Co4NiCu (P-6) / r2SCAN meta-GGA / calculated band gap E_g: 0.00 eV
RbBaP (F-43m) / DFT-LDA / volume per atom: 36.1 Å^3/atom